DFT results

- MnN2Se2 (space group #164), (0001) in-plane biaxial strain of +3%: LDA magnetic moment 0.6 μB/atom